DFT results

Within GGA-PBEsol, neutral zinc on the scandium site (8-fold site) in rhombohedral Sc4PtZn2Ga (R-3m) (cell size N_atoms = 32) is found to have a N(E) within ~0.4 eV of EF of 0.602 states/eV per atom.
Within HSE, the (010) face of monoclinic Cu2HgIn2S5 (Cm) (film 7.9 angstroms in thickness) is found to have a calculated Eg (direct) of 1.503 eV.